Computed values

Q: What does r2SCAN+rVV10 give for Lu<sub>2</sub>O<sub>2</sub>Se (lutetium oxyselenide) [P-3m1, No. 164]?
A: The density is 9.55 g/cm³, the energy above competing phases is -84 meV/atom and the cohesive energy is 6.92 eV/atom.

Q: What does r2SCAN+U give for Sr2CoRuO6 [Cmc21]?
A: The density is 5.88 g/cm³ and the energy above competing phases is 21 meV/atom.

Task: estimate the r²SCAN result for Mo<sub>5</sub>B<sub>2</sub>P [I4/mcm, No. 140].
Answer: density 8.94 g/cm³, energy above competing phases 0 meV/atom, cohesive energy 5.93 eV/atom and states at Fermi level 0.60 per eV per atom

Task: estimate the r²SCAN result for Bi<sub>4</sub>Co<sub>3</sub>MnO<sub>12</sub> [P1, No. 1].
Answer: density 8.92 g/cm³, energy above competing phases 77 meV/atom, cohesive energy 4.38 eV/atom and states at Fermi level 0.26 per eV per atom